Calculated properties

Q: What does r2SCAN+DMFT at 600 K with a fixed double counting, paramagnetic, with an assumed rate for phonons give for Ta6Co16Si7 in Fm-3m (double counting: fixed, bands: r2scan, kelvin: 600) (remark: with mostly assumed scattering)?
A: The ρ(T = 600 K) calculated within DMFT is 201 μΩ cm and the DMFT Seebeck coefficient at 600 K is -5 uV/K.

Q: What does r2SCAN+DMFT at 600 K with a fixed double counting, paramagnetic, with an assumed rate for phonons give for hexagonal Laves phase MgCo₂ (double counting: fixed, bands: r2scan, kelvin: 600) (remark: with mostly assumed scattering)?
A: The ρ(T = 600 K) calculated within DMFT is 61 μΩ cm.

Task: estimate the r2SCAN+DMFT at 600 K with a fixed double counting, paramagnetic, with an assumed rate for phonons result for RbFe₃Te₃ in P2₁/m (double counting: fixed, bands: r2scan, kelvin: 600).
Answer: ρ(T = 600 K) calculated within DMFT 514 μΩ cm and thermopower S (DMFT, PM phase, 600 K) -6 uV/K

Q: What does r2SCAN+DMFT at 600 K with a fixed double counting, paramagnetic, with an assumed rate for phonons give for Fe₇Si₆ in R3̄ (double counting: fixed, bands: r2scan, kelvin: 600)?
A: The ρ(T = 600 K) calculated within DMFT is 522 μΩ cm and the DMFT Seebeck coefficient at 600 K is -25 uV/K.

Task: estimate the r2SCAN+DMFT at 600 K with a fixed double counting, paramagnetic, with an assumed rate for phonons result for MnAg₇ in Fm3̄m (double counting: fixed, bands: r2scan, kelvin: 600).
Answer: ρ(T = 600 K) calculated within DMFT 40 μΩ cm and DMFT Seebeck coefficient at 600 K 34 uV/K

Task: estimate the r2SCAN+DMFT at 600 K, paramagnetic, with an assumed rate for phonons result for V₃O₄ in I4₁32 (double counting: following, bands: r2scan, kelvin: 600).
Answer: ρ(T = 600 K) calculated within DMFT 467 μΩ cm and DMFT Seebeck coefficient at 600 K 32 uV/K

Q: What does r2SCAN+DMFT at 600 K with a fixed double counting, paramagnetic, with an assumed rate for phonons give for MnFeCoAl₂B₂ in P2/m (double counting: fixed, bands: r2scan, kelvin: 600)?
A: The ρ(T = 600 K) calculated within DMFT is 181 μΩ cm.

Task: estimate the r2SCAN+DMFT at 600 K with a fixed double counting, paramagnetic, with an assumed rate for phonons result for FeTe in Cmme (double counting: fixed, bands: r2scan, kelvin: 600).
Answer: ρ(T = 600 K) calculated within DMFT 503 μΩ cm

Q: What does r2SCAN+DMFT at 600 K, paramagnetic, with an assumed rate for phonons give for KIr₂O₄ in P2₁/m (double counting: following, bands: r2scan, kelvin: 600)?
A: The ρ(T = 600 K) calculated within DMFT is 759 μΩ cm.

Q: What does r2SCAN+DMFT at 600 K with a fixed double counting, paramagnetic, with an assumed rate for phonons give for Fe3Al in I4/mmm (double counting: fixed, bands: r2scan, kelvin: 600)?
A: The ρ(T = 600 K) calculated within DMFT is 154 μΩ cm and the thermopower S (DMFT, PM phase, 600 K) is -7 uV/K.

Q: What does r2SCAN+DMFT at 600 K with a fixed double counting, paramagnetic, with an assumed rate for phonons give for CaMnSn in P4/nmm (double counting: fixed, bands: r2scan, kelvin: 600)?
A: The ρ(T = 600 K) calculated within DMFT is 972 μΩ cm and the thermopower S (DMFT, PM phase, 600 K) is 14 uV/K.

Q: What does r2SCAN+DMFT at 600 K, paramagnetic, with an assumed rate for phonons give for V₂O₃ in Pbcn (double counting: following, bands: r2scan, kelvin: 600)?
A: The ρ(T = 600 K) calculated within DMFT is 3290 μΩ cm and the DMFT Seebeck coefficient at 600 K is 29 uV/K.

Task: estimate the r2SCAN+DMFT at 600 K with a fixed double counting, paramagnetic, with an assumed rate for phonons result for CoPt2 in Cmcm (double counting: fixed, bands: r2scan, kelvin: 600).
Answer: ρ(T = 600 K) calculated within DMFT 42 μΩ cm

Task: estimate the r2SCAN+DMFT at 600 K with a fixed double counting, paramagnetic, with an assumed rate for phonons result for MnNi₂Al₃ in P4/mmm.
Answer: ρ(T = 600 K) calculated within DMFT 83 μΩ cm and DMFT Seebeck coefficient at 600 K -5 uV/K

Task: estimate the r2SCAN+DMFT at 600 K, paramagnetic, with an assumed rate for phonons result for Cu₂InO₄ in R3̄m (double counting: following, bands: r2scan, kelvin: 600) (remark: with mostly assumed scattering).
Answer: ρ(T = 600 K) calculated within DMFT 300 μΩ cm

Q: What does r2SCAN+DMFT at 600 K, paramagnetic, with an assumed rate for phonons give for Sr₃Ni₂O₆ in I4/mmm?
A: The ρ(T = 600 K) calculated within DMFT is 442 μΩ cm.

Task: estimate the r2SCAN+DMFT at 600 K with a fixed double counting, paramagnetic, with an assumed rate for phonons result for Hf₂Co₃Ni in R3̄m (double counting: fixed, bands: r2scan, kelvin: 600) (remark: with mostly assumed scattering).
Answer: ρ(T = 600 K) calculated within DMFT 52 μΩ cm and DMFT Seebeck coefficient at 600 K -25 uV/K

Q: What does r2SCAN+DMFT at 600 K, paramagnetic, with an assumed rate for phonons give for KBa₂CrNbReO₉ in P6₃/mmc?
A: The ρ(T = 600 K) calculated within DMFT is 1056 μΩ cm and the DMFT Seebeck coefficient at 600 K is -34 uV/K.

Task: estimate the r2SCAN+DMFT at 600 K, paramagnetic, with an assumed rate for phonons result for V4O5 in I4/m (double counting: following, bands: r2scan, kelvin: 600).
Answer: ρ(T = 600 K) calculated within DMFT 314 μΩ cm and DMFT Seebeck coefficient at 600 K 44 uV/K

Q: What does r2SCAN+DMFT at 600 K, paramagnetic, with an assumed rate for phonons give for BaTiHO2 in P4/mmm (double counting: following, bands: r2scan, kelvin: 600)?
A: The ρ(T = 600 K) calculated within DMFT is 197 μΩ cm.

Task: estimate the PBEsol+DMFT at 600 K, paramagnetic, with an assumed rate for phonons result for Mg₂MnTi₃O₈ in P2₁3 (double counting: following, bands: pbesol, kelvin: 600).
Answer: ρ(T = 600 K) calculated within DMFT 825 μΩ cm and DMFT Seebeck coefficient at 600 K -39 uV/K

Q: What does r2SCAN+DMFT at 600 K, paramagnetic, with an assumed rate for phonons give for CuNi₆O₁₂ in I4̄m2 (double counting: following, bands: r2scan, kelvin: 600)?
A: The ρ(T = 600 K) calculated within DMFT is 630 μΩ cm.

Q: What does r2SCAN+DMFT at 600 K, paramagnetic, with an assumed rate for phonons give for RuO₂H in P2₁ (remark: with mostly assumed scattering)?
A: The ρ(T = 600 K) calculated within DMFT is 971 μΩ cm and the DMFT Seebeck coefficient at 600 K is -69 uV/K.

Q: What does r2SCAN+DMFT at 600 K with a fixed double counting, paramagnetic, with an assumed rate for phonons give for ScMnCo4Al2 in I41/amd?
A: The ρ(T = 600 K) calculated within DMFT is 247 μΩ cm.